DFT-HSE06 run on NTaV in P3m1, niobium on the tantalum site (Nb_Ta), 1 in 9 finished: substitution energy = 0.0 eV
DFT-PBEsol run on Al₅In₃P₈ in R3m, nickel on the aluminum site (Ni_Al) (site 4 of 5), 1 in 20 (remark: doubtful) finished: substitution energy = 2.3 eV
PET-MAD-S 1.6 (machine-learned potential) run on ScF3 in Pm-3m, Br substituting for F, 1 in 24 finished: substitution energy = 3.6 eV
SevenNet-l3i5 (machine-learned potential) run on P₂SbSr₄ in I4̄2d, germanium on the antimony site (Ge_Sb), 1 in 4 finished: substitution energy = 1.6 eV
DFT-HSE06 run on LiSc2NbN4 in Fmm2, C substituting for N (next to 1 Li, 1 Nb and 4 Sc), 1 in 16 finished: substitution energy = 4.5 eV
PET-OMAD-S (machine-learned potential) run on NbAu3 in P4/mmm, Ag substituting for Au (next to 8 Au and 4 Nb), 1 in 24 finished: substitution energy = 0.4 eV
SevenNet-l3i5 (machine-learned potential) run on NTi₂Zn in P6₃/mmc, magnesium on the titanium site (Mg_Ti), 1 in 16 finished: substitution energy = 1.6 eV
DFT-PBEsol run on Al₅MgPt in P4/mmm, gallium on the aluminum site (Ga_Al) (11-fold site), 1 in 20 finished: substitution energy = 0.1 eV
r²SCAN+rVV10 run on AsGa₄NP₂ in Pm, selenium on the nitrogen site (Se_N), 1 in 4 finished: substitution energy = -0.7 eV
DFT-r2SCAN run on chalcopyrite CuGaTe2 in I-42d, Mg substituting for Cu, under +2% of biaxial strain in the (001) plane, 1 in 8 finished: substitution energy = -0.4 eV
GAM run on Au₂BaGeTe₄ in I222, aluminum on the germanium site (Al_Ge), 1 in 4 (remark: doubtful: it includes the strain energy of another functional's geometry) finished: substitution energy = 0.9 eV
DFT (LDA) run on Cu₂Se₃Si in Imm2, antimony on the selenium site (Sb_Se) (next to 3 Cu and 1 Si), 1 in 15 (remark: doubtful: it includes the strain energy of another functional's geometry) finished: substitution energy = 1.6 eV
BEEF-vdW run on Y2Cu3InGa4 in C222, Sn substituting for Ga (site 1 of 3), 1 in 12 (remark: doubtful: it includes the strain energy of another functional's geometry) finished: substitution energy = 0.4 eV
DFT-r2SCAN run on In₃Ni₂ in P3̄m1, copper on the indium site (Cu_In) (11-fold site), 1 in 18 (remark: doubtful) finished: substitution energy = 0.8 eV
PET-OMat-S (machine-learned potential) run on Y2Co12P7 in P-6, La substituting for Y (15-fold site), 1 in 4 finished: substitution energy = 0.9 eV
DFT-HSE06 run on Ge₂Hf₂Pd in P4/mbm, arsenic on the germanium site (As_Ge), 1 in 12 finished: substitution energy = 0.0 eV
MS0 run on O₂Pb in Pnma, zirconium on the lead site (Zr_Pb), 1 in 8 (remark: doubtful: it includes the strain energy of another functional's geometry) finished: substitution energy = -8.2 eV
DFT-PBEsol run on C₃Mo₂NbW₃ in P3m1, titanium on the niobium site (Ti_Nb), 1 in 4 finished: substitution energy = -0.6 eV
PET-OMAD-S (machine-learned potential) run on Ga6AlAs5Sb2 in P1, Se substituting for Sb (next to 3 Al and 1 Ga), 1 in 6 finished: substitution energy = -1.2 eV
MACE-MPA-0 (machine-learned potential) run on BiTeSe4 in P-1, Sn substituting for Bi, 1 in 6 (remark: doubtful: it includes the strain energy of another functional's geometry) finished: substitution energy = -0.5 eV
r²SCAN+D3(BJ) run on Ga₄In₂S₃Te₃, iodine on the tellurium site (I_Te) (next to 3 Ga) in a sheet, 1 in 9 (remark: doubtful) finished: substitution energy = 0.9 eV
DFT-HSE06 run on MoNi₅ in P6̄2m, tungsten on the molybdenum site (W_Mo), 1 in 6 finished: substitution energy = -0.2 eV
TPSS run on TlP5 in Pmc21, Se substituting for P (site 4 of 8), 1 in 20 (remark: doubtful: it includes the strain energy of another functional's geometry) finished: substitution energy = 0.2 eV
r²SCAN+D3(BJ) run on NbS₈Sn₂Zr in Pm, indium on the tin site (In_Sn) (site 2 of 2), 1 in 8 finished: substitution energy = -0.4 eV